DFT results

formula & space group & system & method & energy relative to the P-6m2 ordering with 33% unlike pairs [meV/atom] \\
\hline
hexagonal Al2SeS & P-6m2 & P-6m2 ordering, 0% unlike pairs & r2SCAN+D3(BJ) & -0.104 \\